Task: estimate the LAK on r2SCAN geometries result for an O atom (bonded to 3 In and 1 Zn; 3.75 Å from the defect) at interstitial H (charge -1; as a hydroxyl; nearest metals Zn at 2.5 Å, Ga at 2.7 Å, Zn at 2.7 Å, In at 2.8 Å and Zn at 2.8 Å) in a-InGaZnO4 (remark: such values missed their lab check; a learned potential made the glass; metals trap two of the electrons, and in HSE06 such forms are almost never as stable as charge +1; includes a lasting rearrangement of the glass; the sign means little, as η is near 1).
Answer: quadrupole coupling C_Q of ¹⁷O -3.73 MHz